Computed values

rhombohedral Zn6SeTe5 (space group R3) was studied in r2SCAN+D3(BJ), where its theoretical Eg (direct) equals 1.581 eV.
Within PBEsol, SrAl2TiO6 (space group R-3) (on the lattice of BaAl2TiO6) is found to have a theoretical band gap Eg of 3.23 eV.
rhombohedral BiAlF6 (space group R-3) was studied in PBEsol, where its static relative permittivity equals 8.5.
Within r²SCAN, Sn3PbGe2Si2 (space group C2) is found to have a heat of formation of 0.14 eV per atom.
Within HSE06, tetragonal SrPdAuSi2 (space group I-4m2) (uniaxial strain ε = -1.2% along [110]) is found to have a D(E) averaged from about 0.2 eV below to about 0.2 eV above EF of 0.340 states/eV per atom.
HgSnAs2 (space group I-42d) was studied in PBEsol, where its lowest ω_opt(Γ) (< 0 if imaginary) equals 21.62 cm-1.
Within PBEsol, CdZn4Se2Te3 (space group R3m) (-2% uniaxial strain along [1-100]) is found to have an atomic volume of 26.5 Å3/atom.
orthorhombic RbCaAuS2 (space group Cmme) was studied in r2SCAN+SOC, where its harmonic average of the effective mass of holes over crystal directions equals 1.421 m_e.
Within r²SCAN, tetragonal YGeS (space group P4/nmm) is found to have an a of 3.769 Å, a cell length c of 8.840 Å, a calculated density of 5.119 g/cm3 and an average distance from each atom to its closest neighbor of 2.728 Å.
Within PET-MAD-S 1.6 (machine-learned potential), rhombohedral TiIr3O8 (space group R-3) is found to have a shear modulus (VRH average) of 153.1 GPa, an E_VRH of 386.8 GPa, a C11 of 477.9 GPa, a C12 of 156.6 GPa, a C13 of 174.1 GPa and a C33 of 487.5 GPa.
cubic tetranickel nitride (Ni4N) (space group Pm-3m) was studied in optB86b-vdW+SOC, where its net magnetization equals 0.26 μB/atom.
Within BEEF-vdW, tetragonal Na2Li2Cl3Br (space group P4/mmm) is found to have a heat of formation of -1.86 eV per atom.